Computed values

Ba$_{0.5}$Sr$_{0.5}$Hf$_{0.75}$Sn$_{0.25}$O$_{3}$/La$_{0.5}$Bi$_{0.5}$LuO$_{3}$ interface, (001) orientation, at the in-plane lattice constant of Ba$_{0.5}$Sr$_{0.5}$Hf$_{0.75}$Sn$_{0.25}$O$_{3}$ by a dielectric-dependent hybrid+SOC => VBO (Ba$_{0.5}$Sr$_{0.5}$Hf$_{0.75}$Sn$_{0.25}$O$_{3}$ − La$_{0.5}$Bi$_{0.5}$LuO$_{3}$) -1.364 eV, calculated band gap of Ba$_{0.5}$Sr$_{0.5}$Hf$_{0.75}$Sn$_{0.25}$O$_{3}$ 6.441 eV, calculated band gap of La$_{0.5}$Bi$_{0.5}$LuO$_{3}$ 3.948 eV
Hf dopant on the interfacial Ni site of the NiSi(100)/Si(111) contact, 1.3×10¹⁴ per cm² by DFT-HSE06 (remark: another sort of site lies lower; an idealized interface; the same calculation in r2SCAN failed its lab check) => dopant-induced shift of the electron Schottky barrier 0.08 eV
I-42d AgInS2(103) on I-42d CuGaSe2(103), fit 3 by r²SCAN+rVV10 (remark: not checked against measurements) => VBO (AgInS$_{2}$ − CuGaSe$_{2}$) -0.70 eV, CBO (AgInS$_{2}$ − CuGaSe$_{2}$) -0.49 eV
TmNiSb(100) (F$\bar{4}$3m) with a ZrN(100) (Fm$\bar{3}$m) overlayer by r²SCAN+rVV10 (remark: this method failed a lab check: work of separation) => work of separation per unit area 2.18 J/m2
BaAl$_{2}$Te$_{4}$(100) (P4/nbm) with a PtSn(10$\bar{1}$1) (P6$_{3}$/mmc) overlayer by r²SCAN+rVV10 (remark: this method failed a lab check: work of separation) => work of separation per unit area 0.93 J/m2
Zn$_{0.125}$Cd$_{0.4375}$Mg$_{0.4375}$S/ZnS$_{0.3125}$Se$_{0.5}$Te$_{0.1875}$ interface, (001) orientation, at the in-plane lattice constant of GaAs by HSE06+SOC => CBO (ZnS$_{0.3125}$Se$_{0.5}$Te$_{0.1875}$ − Zn$_{0.125}$Cd$_{0.4375}$Mg$_{0.4375}$S) 0.226 eV, VBO (Zn$_{0.125}$Cd$_{0.4375}$Mg$_{0.4375}$S − ZnS$_{0.3125}$Se$_{0.5}$Te$_{0.1875}$) -1.221 eV, calculated band gap of Zn$_{0.125}$Cd$_{0.4375}$Mg$_{0.4375}$S 3.110 eV, calculated band gap of ZnS$_{0.3125}$Se$_{0.5}$Te$_{0.1875}$ 2.115 eV
2D heterostructure PtSe$_{2}$/Sb$_{2}$Te$_{3}$ by r²SCAN+rVV10 with HSE06 band edges (remark: this method failed a lab check: barrier for holes) => VBO (Sb$_{2}$Te$_{3}$ − PtSe$_{2}$) 0.572 eV
HfNi$_{2}$Ga on top of c-BN(001) by r²SCAN with HSE06 band edges (remark: this method failed its lab check) => Schottky barrier Φ$_{n}$ 2.98 eV, Schottky barrier Φ$_{p}$ 2.80 eV
CdS(110) (F$\bar{4}$3m)/PbSe(100) (Fm$\bar{3}$m) heterostructure by r²SCAN+rVV10 with HSE06 band edges => VBO (CdS − PbSe) -1.44 eV
Ti$_{2}$GaC(0001) (P6$_{3}$/mmc) with an Ag$_{3}$Sn(100) (Pmmn) overlayer by r²SCAN+rVV10 => work of separation per unit area 3.62 J/m2, smallest cross-interface atomic separation 2.90 Å, contact potential difference -0.32 eV
Mo$_{8}$P$_{5}$ on top of GaAs(001) by r²SCAN with HSE06 band edges (remark: this method failed its lab check) => Schottky barrier Φ$_{n}$ 0.81 eV, Schottky barrier Φ$_{p}$ 0.41 eV
Fd-3m LiGa(111) on P-6m2 GaSe(0001) by r²SCAN+rVV10 with HSE06 band edges (remark: this method failed a lab check: a barrier's change between two metals on one substrate) => Schottky barrier Φ$_{n}$ 0.10 eV, Schottky barrier Φ$_{p}$ 1.68 eV
Cr on top of O-terminated diamond(111) by r²SCAN with HSE06 band edges (remark: this method failed its lab check) => Schottky barrier Φ$_{n}$ 1.58 eV, Schottky barrier Φ$_{p}$ 3.71 eV
Zr impurity on the Pt site at the interface between PtSi(110) and Si$_{0.5}$Ge$_{0.5}$(111), 1.25×10¹⁴ per cm² by DFT-r2SCAN (remark: another sort of site lies lower; the Fermi level reaches a band edge; an idealized interface; this method failed its lab check) => Schottky barrier height for electrons, φ$_{Bn}$ 0.65 eV, hole Schottky barrier height -0.06 eV
1L BiOBr/Sb(01$\bar{1}$2) by r²SCAN+rVV10 => W$_{ad}$ (unrelaxed) 0.268 J/m2, WF of the contact 4.302 eV, change in vacuum level upon adsorption of the 2D material 0.221 eV
Pm-3m ScPd3(100) on Fm-3m CaSe(100) by r²SCAN+rVV10 with HSE06 band edges (remark: this method failed a lab check: a barrier's change between two metals on one substrate) => Schottky barrier Φ$_{n}$ 1.08 eV, Schottky barrier Φ$_{p}$ 1.76 eV
Li(110) on Pd-ended PdCoO2(0001) (delafossite structure) by r²SCAN+rVV10 (remark: this method failed its lab check) => interface separation energy 3.07 J/m2, work of adhesion (capped at twice the metal surface energy) 1.10 J/m2, contact angle 0 degrees
InGaP (68.75% In)/InAlAs (43.75% In) interface, (001) orientation, at the in-plane lattice constant of InP by HSE06+SOC => CBO (In$_{0.4375}$Al$_{0.5625}$As − In$_{0.6875}$Ga$_{0.3125}$P) 0.231 eV, VBO (In$_{0.6875}$Ga$_{0.3125}$P − In$_{0.4375}$Al$_{0.5625}$As) -0.032 eV, calculated band gap of In$_{0.6875}$Ga$_{0.3125}$P 1.329 eV, calculated band gap of In$_{0.4375}$Al$_{0.5625}$As 1.528 eV
Pr$_{2}$O$_{2}$S(0001) (P$\bar{3}$m1) with an YTaO$_{4}$(010) (P2/c) overlayer by r²SCAN+rVV10 => work of separation per unit area 1.18 J/m2, smallest cross-interface atomic separation 2.30 Å, dipole potential step across the interface 0.84 eV
Zr dopant on the interfacial Ni site of the NiGe(010)/Ge(001) contact, 0.78×10¹⁴ per cm² by DFT-r2SCAN (remark: another sort of site lies lower; an idealized interface; this method failed its lab check) => dopant energy at the interface relative to that in bulk NiGe -1.19 eV
MgSiAs$_{2}$(001) (I$\bar{4}$2d) with an AgLaOS(001) (P4/nmm) overlayer by r²SCAN+rVV10 => work of separation per unit area 1.49 J/m2, smallest cross-interface atomic separation 2.22 Å, dipole potential step across the interface -0.31 eV
K$_{3}$AuO(110) (Pm$\bar{3}$m) with a ScAlO$_{3}$(001) (Pnma) overlayer by r²SCAN+rVV10 => work of separation per unit area 1.04 J/m2, smallest cross-interface atomic separation 1.98 Å, dipole potential step across the interface 4.46 eV
SrZrO3/Sr0.5Pb0.5ZrO3 on Sr0.5Pb0.5ZrO3(001) by a dielectric-dependent hybrid+SOC (remark: this method failed a lab check: barrier for electrons) => CBO (Sr$_{0.5}$Pb$_{0.5}$ZrO$_{3}$ − SrZrO$_{3}$) -0.380 eV
Al$_{0.875}$Ga$_{0.125}$As$_{0.0625}$P$_{0.9375}$/GaP interface, (001) orientation, at the in-plane lattice constant of GaP by HSE06+SOC => CBO (GaP − Al$_{0.875}$Ga$_{0.125}$As$_{0.0625}$P$_{0.9375}$) 0.534 eV, VBO (Al$_{0.875}$Ga$_{0.125}$As$_{0.0625}$P$_{0.9375}$ − GaP) -0.458 eV, calculated band gap of Al$_{0.875}$Ga$_{0.125}$As$_{0.0625}$P$_{0.9375}$ 2.142 eV, calculated band gap of GaP 2.218 eV
AlGaN (50% Al)/AlGaN (6.25% Al) interface, (10$\bar{1}$0) orientation, at the in-plane lattice constant of GaN by HSE06+SOC => CBO (Al$_{0.0625}$Ga$_{0.9375}$N − Al$_{0.5}$Ga$_{0.5}$N) -0.440 eV, calculated band gap of Al$_{0.5}$Ga$_{0.5}$N 3.979 eV, calculated band gap of Al$_{0.0625}$Ga$_{0.9375}$N 3.323 eV
C(100) (Fd$\bar{3}$m) with a BiVO$_{4}$(010) (C2/c) overlayer by r²SCAN+rVV10 => work of separation per unit area 2.59 J/m2, smallest cross-interface atomic separation 1.39 Å, dipole potential step across the interface -0.69 eV
SnS(100) (Pnma) with a Tl(0001) (P6$_{3}$/mmc) overlayer by r²SCAN+rVV10 (remark: this method failed a lab check: work of separation) => work of separation per unit area 0.51 J/m2
InGaN$_{2}$(100) (Pmc2$_{1}$) [wurtzite (11-20)] with a Ti$_{3}$SiC$_{2}$(0001) (P6$_{3}$/mmc) overlayer by r²SCAN+rVV10 (remark: this method failed a lab check: work of separation) => work of separation per unit area 4.30 J/m2
Bi(01$\bar{1}$2) (R$\bar{3}$m)/CoF$_{2}$(100) (P4$_{2}$/mnm) Schottky contact by r²SCAN+rVV10 with HSE06 band edges (remark: this method failed a lab check: a barrier's change between two metals on one substrate) => Schottky barrier Φ$_{n}$ 1.73 eV, Schottky barrier Φ$_{p}$ 3.23 eV
Cu$_{3}$Au(111) on top of BeAl$_{2}$O$_{4}$(100) by r²SCAN+rVV10 (remark: this method failed a lab check: a work of adhesion's change between two substrates) => interface separation energy 1.59 J/m2, work of adhesion (capped at twice the metal surface energy) 1.59 J/m2, contact angle 91 degrees
InSe(0001) (P6$_{3}$/mmc) with a La$_{2}$O$_{3}$(0001) (P$\bar{3}$m1) overlayer by r²SCAN+rVV10 => work of separation per unit area 0.42 J/m2, smallest cross-interface atomic separation 3.36 Å, dipole potential step across the interface 0.06 eV
GaN–amorphous Hf$_{0.6}$Sc$_{0.4}$O$_{1.31}$N$_{0.33}$ interface by dielectric-dependent PBE0 (remark: a learned potential made the glass) => calculated E$_{g}$ (insulator) 4.583 eV